TASK predicts that the (11-20) Ti2Cr2CN3 surface in R-3m (film thickness 4.4 Å) has a DOS near E_F (about ±0.2 eV) of 0.363 states/eV per atom, a spin polarisation near the Fermi level of 34.23 % and a largest atomic spin magnetic moment of 2.536 μB.
GGA-PBEsol gives La2Fe3 in P-3m1 a DOS near E_F (about ±0.2 eV) of 1.084 states/eV per atom, a spin polarisation near the Fermi level of 12.06 %, a Hill shear modulus of 16.20 GPa, a polycrystalline Young's modulus (Hill) of 41.69 GPa, an elastic stiffness constant C11 of 111.6 GPa and an elastic stiffness constant C12 of 39.69 GPa.
GGA-PBEsol predicts that Hf5Ga in Cmmm has a DOS near E_F (about ±0.2 eV) of 1.008 states/eV per atom, a Hill shear modulus of 44.18 GPa, a polycrystalline Young's modulus (Hill) of 117.4 GPa, a VRH Poisson's ratio of 0.329, a speed of sound (longitudinal, polycrystalline) of 3.615 km s⁻¹ and a transverse wave speed c_T in a polycrystalline solid of 1.826 km s⁻¹.
GGA-PBEsol predicts that the (101) gamma-zirconium monohydride surface (film thickness 10.8 Å) has a DOS near E_F (about ±0.2 eV) of 0.750 states/eV per atom.
GGA-PBEsol gives Sc4CoNi3 in P4/mmm a DOS near E_F (about ±0.2 eV) of 0.641 states/eV per atom, a spin polarisation near the Fermi level of 2.80 % and a largest atomic spin magnetic moment of 0.435 μB.
r²SCAN gives the (110) Sc3NiZn2 surface in P4/mmm (film thickness 9.1 Å) a DOS near E_F (about ±0.2 eV) of 0.791 states/eV per atom.
HSE predicts that the (100) V10Mo surface in C2/m (film thickness 10.6 Å) has a DOS near E_F (about ±0.2 eV) of 0.884 states/eV per atom.
r2SCAN-L predicts that ZrAgAl in Cmcm has a DOS near E_F (about ±0.2 eV) of 0.467 states/eV per atom.
GGA-PBEsol predicts that the (001) WRh4Pt4 surface in I4/mmm (film thickness 7.8 Å) has a DOS near E_F (about ±0.2 eV) of 1.134 states/eV per atom.
DFT-LDA gives the (001) surface of Y2GaTe in Cmcm (10.3 Å film) a DOS near E_F (about ±0.2 eV) of 0.747 states/eV per atom.
r2SCAN+SOC gives the (100) surface of IrRh3 in I4/mmm (9.5 Å film) (remark: doubtful) a DOS near E_F (about ±0.2 eV) of 1.371 states/eV per atom.
r2SCAN-L predicts that BaPt3As in Cmcm has a DOS near E_F (about ±0.2 eV) of 0.514 states/eV per atom.